Calculated properties

We ran DFT-PBEsol on rutile-type TiO$_{2}$ with 2 substitutional Er on the Ti sublattice and 1 vacancy on the O sublattice per 12-formula-unit cell (lowest arrangement found, stress-free, space group Pm, the ideal rutile cell's axes a ≤ b, single domain at 0 K and fixed strain) (remark: the same calculation in r2SCAN+rVV10 missed its lab check; the rutile cell can't hold a distortion that may lower it; functionals disagree on whether it's polar; the cell is polar, so this may be a frozen ferroelectric's response; its symmetry isn't settled; undoped rutile TiO2 comes out much too soft) and found that its secant permittivity along b between ±1 MV/cm is 55.0, its ΔP$_{b}$ at 1 MV/cm (stiffer polarity) is 4.72 μC/cm2, its ESD at 1 MV/cm along b (stiffer bias polarity) is 2.16 J/cm³, its induced polarization ΔP at E = 1 MV/cm in the more polarizable sense of b is 4.85 μC/cm2 and its energy stored per unit volume in a 1 MV/cm field along the softer of the ±b directions is 2.22 J/cm³.
We ran DFT (LDA) on MgO:Ba (rock salt, 4 Ba_Mg in 16 f.u.) (one special quasirandom structure, stress-free geometry, space group P1, pseudocubic a ≤ b ≤ c, mechanically clamped single domain at 0 K) (remark: not checked against measurements; the rock-salt cell is probably only metastable; the rock-salt cell is partly reconstructed; r2SCAN+rVV10 misses the rise in permittivity seen in real (Be,Mg)O films) and found that its dielectric constant along a between fields of ±1 MV/cm is 15.3, its ΔP$_{a}$ at E = 1 MV/cm (stiffer polarity) is 1.25 μC/cm2, its W$_{st}$ (1 MV/cm, E ∥ a, stiffer sense) is 0.62 J/cm³, its field-induced polarization along a at 1 MV/cm (softer sense) is 1.29 μC/cm2 and its capacitive energy density at an a-axis electric field of 1 MV/cm with the softer polarity is 0.65 J/cm³.
We ran r²SCAN+rVV10 with PBEsol's Born charges and ε∞ on perovskite BaTiO3 with 7 Sn for Ti in 8 formula units (one quasi-random cell, stress-free, space group Pm-3m, pseudocubic axes a ≤ b ≤ c, single domain at 0 K and fixed strain) (remark: not checked against measurements) and found that its effective dielectric constant along the c axis over a ±1 MV/cm field range is 23.6, its induced polarisation along the c axis at 1 MV/cm is 2.00 μC/cm2 and its dielectric energy density at an applied field of 1 MV/cm in the c direction is 1.00 J/cm³.
When perovskite SrTiO3 ((111) film clamped to the lattice of SrIrO3, space group Cc, pseudocubic axes a ≤ b ≤ c, single domain at 0 K and fixed strain) is calculated with r²SCAN+rVV10 with PBEsol's Born charges and ε∞ (remark: this method missed its lab check; functionals disagree on how polar it is; seems to include a switch that may be irreversible; the cell is polar, so this may be a frozen ferroelectric's response; omits the quantum motion that keeps real SrTiO3 non-polar), the effective out-of-plane k value over ±1 MV/cm is 334, the out-of-plane polarization change ΔP$_{⊥}$ under a field of 1 MV/cm applied in the stiffer sense is 23.92 μC/cm2 and the capacitive energy density at 1 MV/cm (E ⊥ film plane, stiffer bias direction) is 6.94 J/cm³.
When perovskite-phase BaZrO$_{3}$ (film orientation: (111), biaxial strain: -2%, SG: P$\bar{1}$, axes: pseudocubic a ≤ b ≤ c, T: 0 K, single domain, constant strain) is calculated with DFT (LDA) (remark: not checked against measurements), the effective out-of-plane k value over ±1 MV/cm is 42.5, the electric-field-induced polarisation normal to the film plane at 1 MV/cm is 3.68 μC/cm2 and the energy-storage density W at 1 MV/cm normal to the film is 1.84 J/cm³.
We ran r²SCAN+rVV10 with PBEsol's Born charges and ε∞ on perovskite SrZrO3 ((001) film at +3% biaxial strain, space group Pnma, pseudocubic axes a ≤ b, single domain at 0 K and fixed strain) (remark: not checked against measurements) and found that its effective out-of-plane k value over ±1 MV/cm is 30.9, its electric-field-induced polarisation normal to the film plane at 1 MV/cm is 2.65 μC/cm2 and its energy-storage density W at 1 MV/cm normal to the film is 1.33 J/cm³.
We ran r²SCAN+rVV10 with PBEsol's Born charges and ε∞ on silicon-alloyed rutile TiO$_{2}$ containing 1 Si in place of Ti per 8 formula units ((110) film clamped to the lattice of SnO2, space group P1, the ideal rutile cell's axes a ≤ b, single domain at 0 K and fixed strain) (remark: this method missed its lab check; for one orientation of the dopants; the cell is polar, so this may be a frozen ferroelectric's response; undoped rutile TiO2 comes out much too soft) and found that its effective out-of-plane k value over ±1 MV/cm is 37.1, its out-of-plane polarization change ΔP$_{⊥}$ under a field of 1 MV/cm applied in the stiffer sense is 3.14 μC/cm2 and its capacitive energy density at 1 MV/cm (E ⊥ film plane, stiffer bias direction) is 1.56 J/cm³.
We ran r²SCAN+rVV10 with PBEsol's Born charges and ε∞ on rutile TiO2 with 1 In for Ti and 1 V for Ti in 8 formula units (lowest arrangement found, stress-free, space group P1, the ideal rutile cell's axes a ≤ b, single domain at 0 K and fixed strain) (remark: this method missed its lab check; the cell is polar, so this may be a frozen ferroelectric's response; undoped rutile TiO2 comes out much too soft) and found that its effective dielectric constant along the c axis over a ±1 MV/cm field range is 66.0, its field-induced polarization at 1 MV/cm along c (stiffer field polarity) is 5.75 μC/cm2, its energy-storage density W at E = 1 MV/cm (E ∥ c, stiffer polarity) is 2.86 J/cm³, its dielectric polarization induced by a c-axis bias of 1 MV/cm of the softer polarity is 5.77 μC/cm2 and its U$_{stored}$ (E = 1 MV/cm, E ∥ c, softer polarity) is 2.88 J/cm³.
When SrTiO$_{3}$ in the perovskite structure with 1 La and 1 Al substituting for Sr and Ti, respectively, per 4 f.u. (lowest arrangement found, (111) film at +2% biaxial strain, space group P1, pseudocubic axes a ≤ b ≤ c, single domain at 0 K and fixed strain) is calculated with DFT (LDA) (remark: the same calculation in r2SCAN+rVV10 missed its lab check; functionals disagree on how polar it is; for one orientation of the dopants; the cell is polar, so this may be a frozen ferroelectric's response; omits the quantum motion that keeps real SrTiO3 non-polar), the effective out-of-plane k value over ±1 MV/cm is 111, the out-of-plane polarization change ΔP$_{⊥}$ under a field of 1 MV/cm applied in the stiffer sense is 7.87 μC/cm2 and the capacitive energy density at 1 MV/cm (E ⊥ film plane, stiffer bias direction) is 3.62 J/cm³.
When rutile TiO2 ((111) film strained 25% of the way to the lattice of RuO2, space group C2/m, the ideal rutile cell's axes a ≤ b, single domain at 0 K and fixed strain) is calculated with r²SCAN+rVV10 with PBEsol's Born charges and ε∞ (remark: this method missed its lab check; its symmetry isn't settled; undoped rutile TiO2 comes out much too soft), the effective out-of-plane k value over ±1 MV/cm is 262, the electric-field-induced polarisation normal to the film plane at 1 MV/cm is 23.14 μC/cm2 and the energy-storage density W at 1 MV/cm normal to the film is 9.64 J/cm³.
We ran DFT (LDA) on Al-doped rutile TiO$_{2}$ with 1 Al replacing Ti and 1 interstitial H per 8 formula units (lowest-energy configuration found, (101) film epitaxially strained to SnO$_{2}$, space group P1, ideal rutile axes, single domain at 0 K and constant strain) (remark: the same calculation in r2SCAN+rVV10 missed its lab check; for one orientation of the dopants; the cell is polar, so this may be a frozen ferroelectric's response; undoped rutile TiO2 comes out much too soft) and found that its effective out-of-plane k value over ±1 MV/cm is 71.8, its out-of-plane polarization change ΔP$_{⊥}$ under a field of 1 MV/cm applied in the stiffer sense is 6.13 μC/cm2 and its capacitive energy density at 1 MV/cm (E ⊥ film plane, stiffer bias direction) is 3.03 J/cm³.
We ran r²SCAN+rVV10 with PBEsol's Born charges and ε∞ on rutile TiO2 with 2 Al for Ti and 1 O vacancy in 16 formula units (lowest arrangement found, stress-free, space group Fmm2, the ideal rutile cell's axes a ≤ b, single domain at 0 K and fixed strain) (remark: this method missed its lab check; functionals disagree on whether it's polar; the cell is polar, so this may be a frozen ferroelectric's response; undoped rutile TiO2 comes out much too soft) and found that its effective dielectric constant along the c axis over a ±1 MV/cm field range is 218, its induced polarisation along the c axis at 1 MV/cm is 19.21 μC/cm2 and its dielectric energy density at an applied field of 1 MV/cm in the c direction is 6.53 J/cm³.
When the Ruddlesden-Popper phase Ca$_{3}$Zr$_{2}$O$_{7}$ ((001) film at 0% biaxial strain, space group Cmc21, the ideal Ruddlesden-Popper cell's axes a ≤ b, single domain at 0 K and fixed strain) is calculated with DFT (LDA) (remark: not checked against measurements), the effective out-of-plane k value over ±1 MV/cm is 23.5, the electric-field-induced polarisation normal to the film plane at 1 MV/cm is 1.99 μC/cm2 and the energy-storage density W at 1 MV/cm normal to the film is 1.00 J/cm³.
When a periodic anatase TiO$_{2}$/ZrO$_{2}$ (100) heterostructure (2 and 1 cation planes in turn, stress-free, space group C2/m, the ideal anatase cell's axes, single domain at 0 K and fixed strain) is calculated with DFT-PBEsol (remark: the same calculation in r2SCAN+rVV10 missed its lab check), the out-of-plane ε$_{r}$ between E = ±1 MV/cm is 55.8, the field-induced out-of-plane polarization at 1 MV/cm is 4.86 μC/cm2 and the energy-storage density W at E = 1 MV/cm (E ⊥ layers) is 2.39 J/cm³.
When perovskite LaAlO3 ((001) film at +3% biaxial strain, space group Imma, pseudocubic axes a ≤ b, single domain at 0 K and fixed strain) is calculated with DFT-PBEsol (remark: not checked against measurements), the effective out-of-plane k value over ±1 MV/cm is 24.3, the electric-field-induced polarisation normal to the film plane at 1 MV/cm is 2.07 μC/cm2 and the energy-storage density W at 1 MV/cm normal to the film is 1.03 J/cm³.
We ran DFT-PBEsol on a rutile-type TiO$_{2}$–SnO$_{2}$ superlattice with (001) interfaces (repeated bilayer of 2 and 2 cation planes, free of stress, P$\bar{4}$21m structure, ideal rutile basis ordered so that a ≤ b, constant-strain monodomain values at 0 K) (remark: the same calculation in r2SCAN+rVV10 missed its lab check; undoped rutile TiO2 comes out much too soft) and found that its out-of-plane ε$_{r}$ between E = ±1 MV/cm is 26.3, its field-induced out-of-plane polarization at 1 MV/cm is 2.24 μC/cm2 and its energy-storage density W at E = 1 MV/cm (E ⊥ layers) is 1.12 J/cm³.
We ran DFT-PBEsol on perovskite NaTaO3 ((001) film at +3% biaxial strain, space group Cc, pseudocubic axes a ≤ b, single domain at 0 K and fixed strain) (remark: the same calculation in r2SCAN+rVV10 missed its lab check; the cell is polar, so this may be a frozen ferroelectric's response; the soft mode is very sensitive to the pseudopotentials) and found that its effective out-of-plane k value over ±1 MV/cm is 59.4, its out-of-plane polarization change ΔP$_{⊥}$ under a field of 1 MV/cm applied in the stiffer sense is 5.08 μC/cm2 and its capacitive energy density at 1 MV/cm (E ⊥ film plane, stiffer bias direction) is 2.47 J/cm³.
When rutile TiO2 with 1 Hf for Ti in 8 formula units (stress-free, space group C2/m, the ideal rutile cell's axes a ≤ b, single domain at 0 K and fixed strain) is calculated with r²SCAN+rVV10 with PBEsol's Born charges and ε∞ (remark: this method missed its lab check; undoped rutile TiO2 comes out much too soft), the effective dielectric constant along the c axis over a ±1 MV/cm field range is 212, the induced polarisation along the c axis at 1 MV/cm is 18.67 μC/cm2 and the dielectric energy density at an applied field of 1 MV/cm in the c direction is 8.66 J/cm³.
When perovskite (CaTiO$_{3}$)_8 containing 7 substitutional Zr at Ti positions (one special quasirandom structure, stress-free geometry, space group P$\bar{1}$, pseudocubic a ≤ b ≤ c, mechanically clamped single domain at 0 K) is calculated with DFT-PBEsol (remark: not checked against measurements; r2SCAN+rVV10 overestimates undoped CaTiO3's permittivity), the dielectric constant along a between fields of ±1 MV/cm is 86.0, the change in a-axis polarization from 0 to 1 MV/cm is 7.53 μC/cm2 and the W$_{st}$ (1 MV/cm, E ∥ a) is 3.44 J/cm³.
We ran DFT-PBEsol on perovskite-phase SrSnO$_{3}$ ((001)-oriented film under 0% biaxial strain, Pnma phase, pseudocubic axes with a ≤ b, single domain, constant strain, T = 0 K) (remark: not checked against measurements) and found that its effective out-of-plane k value over ±1 MV/cm is 16.6, its electric-field-induced polarisation normal to the film plane at 1 MV/cm is 1.38 μC/cm2 and its energy-storage density W at 1 MV/cm normal to the film is 0.69 J/cm³.
When rutile-phase TiO$_{2}$ ((111) film at 50% of the full misfit strain on MoO$_{2}$, space group C2/c, ideal rutile axes with a ≤ b, single domain, T = 0 K, constant strain) is calculated with DFT (LDA) (remark: the same calculation in r2SCAN+rVV10 missed its lab check; undoped rutile TiO2 comes out much too soft), the effective out-of-plane k value over ±1 MV/cm is 167, the electric-field-induced polarisation normal to the film plane at 1 MV/cm is 14.70 μC/cm2 and the energy-storage density W at 1 MV/cm normal to the film is 7.11 J/cm³.
We ran DFT-PBEsol on the Ruddlesden-Popper phase Sr$_{3}$Hf$_{2}$O$_{7}$ (stress-free, space group Cmc21, the ideal Ruddlesden-Popper cell's axes a ≤ b, single domain at 0 K and fixed strain) (remark: not checked against measurements) and found that its secant permittivity along b between ±1 MV/cm is 28.7, its ΔP$_{b}$ at 1 MV/cm (stiffer polarity) is 2.43 μC/cm2, its ESD at 1 MV/cm along b (stiffer bias polarity) is 1.21 J/cm³, its induced polarization ΔP at E = 1 MV/cm in the more polarizable sense of b is 2.47 μC/cm2 and its energy stored per unit volume in a 1 MV/cm field along the softer of the ±b directions is 1.24 J/cm³.
We ran DFT (LDA) on rutile TiO2 with 2 Ga for Ti and 2 interstitial H in 8 formula units (lowest arrangement found, stress-free, space group P1, the ideal rutile cell's axes a ≤ b, single domain at 0 K and fixed strain) (remark: the same calculation in r2SCAN+rVV10 missed its lab check; undoped rutile TiO2 comes out much too soft) and found that its effective dielectric constant along the c axis over a ±1 MV/cm field range is 83.9, its field-induced polarization at 1 MV/cm along c (stiffer field polarity) is 7.31 μC/cm2, its energy-storage density W at E = 1 MV/cm (E ∥ c, stiffer polarity) is 3.60 J/cm³, its dielectric polarization induced by a c-axis bias of 1 MV/cm of the softer polarity is 7.36 μC/cm2 and its U$_{stored}$ (E = 1 MV/cm, E ∥ c, softer polarity) is 3.60 J/cm³.
When perovskite CaTiO3 with 2 Ga for Ti and 1 O vacancy in 8 formula units (lowest arrangement found, stress-free, space group Pm, pseudocubic axes a ≤ b ≤ c, single domain at 0 K and fixed strain) is calculated with DFT (LDA) (remark: the same calculation in r2SCAN+rVV10 missed its lab check; the cell is polar, so this may be a frozen ferroelectric's response; r2SCAN+rVV10 overestimates undoped CaTiO3's permittivity), the effective dielectric constant along the c axis over a ±1 MV/cm field range is 99.8, the induced polarisation along the c axis at 1 MV/cm is 8.74 μC/cm2 and the dielectric energy density at an applied field of 1 MV/cm in the c direction is 4.01 J/cm³.